Crystal	Space group	System	Theory	Remark	Result
HfZr₃S₈	R3̄m	holes	HSE06 with spin–orbit coupling	-	S (300 K, doping 1e+18 cm⁻³) 608 μV K⁻¹; S (300 K, doping 1e+19 cm⁻³) 410 μV K⁻¹; S (300 K, doping 1e+20 cm⁻³) 213 μV K⁻¹; S (300 K, doping 1e+21 cm⁻³) 58 μV K⁻¹
BiSb₃Te₆	Cm	electrons	HSE06 with spin–orbit coupling	-	S (300 K, doping 1e+18 cm⁻³) -222 μV K⁻¹; S (300 K, doping 1e+19 cm⁻³) -164 μV K⁻¹; S (300 K, doping 1e+20 cm⁻³) -50 μV K⁻¹
Ag₆TeO₆	R3̄	electrons	r2SCAN with spin–orbit coupling	The undoped crystal's own electrons and holes change the coefficient by 10 μV/K or more up to 10¹⁹ per cm³ at 600 K and up to 10¹⁹ at 900 K, and the second set's often at heavier doping and lower temperature too. Those values hang on the gap, and on giving electrons and holes the same relaxation time. r2SCAN usually makes a gap too narrow. HSE06 gives these bands a gap of 1.20 eV	S (300 K, doping 1e+18 cm⁻³) -424 μV K⁻¹; S (300 K, doping 1e+19 cm⁻³) -232 μV K⁻¹; S (300 K, doping 1e+20 cm⁻³) -79 μV K⁻¹
Mg₂AuGaSe₄	I4̄2m	holes	HSE06 with spin–orbit coupling	-	S (300 K, doping 1e+18 cm⁻³) 632 μV K⁻¹; S (300 K, doping 1e+19 cm⁻³) 438 μV K⁻¹; S (300 K, doping 1e+20 cm⁻³) 265 μV K⁻¹; S (300 K, doping 1e+21 cm⁻³) 128 μV K⁻¹